Simulation summary

Within DFT-LDA, a (101)-oriented Hg2SiTe4 surface (space group #121) (t_film = 16.7 Å) is found to have an electron affinity of 4.55 eV.
Within HISS+SOC, a (100)-oriented RbMgAgTe2 surface (space group #119) (t_film = 6.7 Å) is found to have an electron affinity of 2.86 eV.
The (100) surface of CaO2 (space group Pna21) (3.5 Å film) was studied in DFT (PBEsol), where its electron affinity equals 2.39 eV.
a (11-20)-oriented Li2YO6I surface (space group #148) (t_film = 5.1 Å) was studied in HSE06 hybrid DFT, where its electron affinity equals 4.18 eV.
Within DFT-LDA, a 2D form of MgGa2Te4 (space group #166) (1L) is found to have an electron affinity of 4.55 eV.
Within HSE06 hybrid DFT, the (010) surface of GeS2 (space group Fdd2) (20.7 Å film) is found to have an electron affinity of 4.25 eV.
The (11-20) surface of SrRuNiO6 (space group P312) (10.0 Å film) was studied in HSE06 hybrid DFT, where its electron affinity equals 5.37 eV.
The (010) surface of Sr2InNbO6 (space group P21/c) (5.8 Å film) was studied in HSE06 hybrid DFT, where its electron affinity equals 1.65 eV.
A 2D form of HfZr2TiS8 (space group #6) (1L) was studied in optB88-vdW, where its electron affinity equals 5.87 eV.
Within DFT (PBEsol), a sheet of NbOBr2 is found to have an electron affinity of 4.83 eV.
Within DFT-LDA, a (11-20)-oriented SrTiF6 surface (space group #166) (t_film = 7.2 Å) is found to have an electron affinity of 4.73 eV.
Within HSE06 hybrid DFT, a (001)-oriented ZrTiO4 surface (space group #12) (t_film = 14.4 Å) is found to have an electron affinity of 3.10 eV.
Within r2SCAN meta-GGA, a (010)-oriented Ag3MnF7 surface (space group #8) (t_film = 10.6 Å) is found to have an electron affinity of 5.04 eV.
Within rVV10, a 2D form of Sn2O3 (space group #12) (2-layer) is found to have an electron affinity of 3.95 eV.
a (010)-oriented Pb3SnS4 surface (space group #12) (t_film = 8.3 Å) was studied in HSE06 hybrid DFT, where its electron affinity equals 3.08 eV.
Within HSE06 hybrid DFT, a (100)-oriented Mg3S2Se surface (space group #71) (t_film = 3.7 Å) is found to have an electron affinity of 3.08 eV.
a (100)-oriented Hg3Zn2Te5 surface (space group #44) (t_film = 8.9 Å) was studied in HSE12s, where its electron affinity equals 3.82 eV.
A neutral Si-on-Se antisite in a sheet of Si2Se (24-atom cell) was studied in optPBE-vdW, where its electron affinity equals 4.72 eV.
Within r2SCAN meta-GGA, a (010)-oriented slab of TlF (thickness ~9 Å, Cs replacing the outermost Tl atoms) is found to have an electron affinity of 0.61 eV.
The (11-20) surface of delafossite CuAlO2 (space group R-3m) (10.0 Å film) was studied in DFT (PBEsol), where its electron affinity equals 3.04 eV.
The (100) surface of Mg2Cd3Te5 (space group Imm2) (9.2 Å film) was studied in DFT (PBEsol), where its electron affinity equals 3.68 eV.
The (010) surface of YSeO3F (space group P21/m) (14.0 Å film) was studied in HISS, where its electron affinity equals 1.90 eV.
Within LAK, a (11-20)-oriented LiBaP surface (space group #187) (t_film = 17.5 Å) is found to have an electron affinity of 1.96 eV.
A 2D form of Ti2PdS6 (space group #2) (3-layer) was studied in HSE06+D3, where its electron affinity equals 5.14 eV.
a (11-20)-oriented CaAl2Si2-type BaMg2As2 surface (space group #164) (t_film = 11.2 Å) was studied in r2SCAN meta-GGA, where its electron affinity equals 2.65 eV.
Within DFT (PBEsol), the (010) surface of Hg3ZnS4 (space group Cm) (4.0 Å film) is found to have an electron affinity of 4.18 eV.
a (11-20)-oriented ZnMoN2 surface (space group #186) (t_film = 5.8 Å) was studied in HSEsol, where its electron affinity equals 3.52 eV.
A (101)-oriented slab of Sr2Sb2Te (≈12-Å-thick layer with the outermost Sb substituted by Bi, indices in the ordered crystal's lattice basis) was studied in DFT-LDA, where its electron affinity equals 2.75 eV.
Within DFT-LDA, the (101) surface of ZnAl2Se4 (space group I-42m) (4.9 Å film) is found to have an electron affinity of 5.20 eV.
Within r2SCAN meta-GGA, a (010)-oriented Cs2PdS2 surface (space group #36) (t_film = 12.5 Å) is found to have an electron affinity of 1.90 eV.
The (11-20) surface of HgZn2S3 (space group P3m1) (7.8 Å film) was studied in HSE06 hybrid DFT, where its electron affinity equals 3.92 eV.
Within r2SCAN+D3(BJ)-ATM, a (11-20)-oriented Na2SrO2 surface (space group #164) (t_film = 7.5 Å) is found to have an electron affinity of 1.36 eV.